DFT results

Formula	Symmetry	Case	observed	Theory	Remark	Result
triclinic AuLi11Nb4O48Te8Zr4	P1	-	-	r²SCANh	-	total magnetic moment per atom 0.00 μB per atom
orthorhombic AlCuZn2	Pmm2	-	-	DFT (r2SCAN)	-	mean atomic volume 13.6 Å3/atom
tetragonal CuRh4Zn5	P4/m	-	-	DFT (r2SCAN)	-	rigidity modulus 75 GPa; modulus of elasticity in tension 197 GPa
Th3(BO3)4	I-43d	-	-	DFT (r2SCAN)	-	mass density 6.98 g/cc; formation energy ΔEcp relative to the most competing phases 279 meV/atom; atomization energy per atom 7.10 eV atom⁻¹
monoclinic AlBaO6PrTi	P21/m	-	-	hybrid DFT (HSE06)	4f levels left out	theoretical band gap Eg 4.31 eV
orthorhombic PdScSi	Pnma	(100) surface	-	DFT (r2SCAN)	-	surface energy per unit area 1.73 J m⁻²
Ho5Mn2O12	C2/m	-	-	r²SCAN+U	-	mean atomic volume 12.4 Å3/atom
orthorhombic Cu4GaO24Ru4Ti3	Immm	-	-	DFT (r2SCAN)	-	mass density 5.69 g/cc; formation energy ΔEcp relative to the most competing phases 65 meV/atom; atomization energy per atom 5.00 eV atom⁻¹; electronic density of states at the Fermi level N(EF) 0.30 per eV per atom
hexagonal perovskite Ba5O15Ta4	-	-	band gap = 3.9 eV (layered perovskite type, powder)	hybrid DFT (HSE06)	-	theoretical band gap Eg 4.64 eV
rhombohedral Ir3Te8	R-3	-	-	DFT (r2SCAN)	-	B0 75 GPa
cubic Ba3O12Sc2W2	Pn-3m	-	-	DFT (r2SCAN)	-	total magnetic moment per atom 0.00 μB per atom
rhombohedral Bi3S4	R-3m	(0001) surface	-	r²SCAN+D4	-	surface energy per unit area 0.12 J m⁻²
monoclinic Mg3NiP8Si4	C2	-	-	DFT (r2SCAN)	-	rigidity modulus 40 GPa; modulus of elasticity in tension 102 GPa
rhombohedral Bi2I2Y3	R-3m	-	-	r²SCAN+D4	-	B0 26 GPa
cubic perovskite NbO3Sr	Pm-3m	-	-	r²SCAN+rVV10	-	total magnetic moment per atom 0.00 μB per atom
tetragonal AlHf2Ni2Sb	I-42d	-	-	DFT (r2SCAN)	-	rigidity modulus 88 GPa; modulus of elasticity in tension 217 GPa
tetragonal Mo5N29Ti25	P4/m	-	-	DFT (r2SCAN)	-	ΔEf -1.69 eV atom⁻¹
orthorhombic Ag15Ba16HPSb15	Amm2	-	-	r²SCANh	-	theoretical band gap Eg 0.70 eV
trigonal Mg2RaSb2	P-3m1	elements: metals	-	DFT (r2SCAN)	another defect is cheaper	lowest formation energy of an AB + BA antisite defect pair 3.26 eV
orthorhombic Al2GaP3	Cmc21	-	-	DFT (r2SCAN)	-	B0 89 GPa
orthorhombic BeNNa	Cmce	-	-	DFT (r2SCAN)	-	mass density 2.36 g/cc; formation energy ΔEcp relative to the most competing phases -46 meV/atom; atomization energy per atom 3.97 eV atom⁻¹
Ag2Co2O7	Fd-3m	-	-	DFT (r2SCAN)	-	rigidity modulus 72 GPa; modulus of elasticity in tension 192 GPa
Pb2Pd2O7	Fd-3m	(111) surface	-	RPBE	-	adsorption energy of atomic chlorine at the GGA-RPBE level 0.04 eV
rhombohedral As6Sn5	R-3m	-	-	DFT (r2SCAN)	-	total magnetic moment per atom 0.00 μB per atom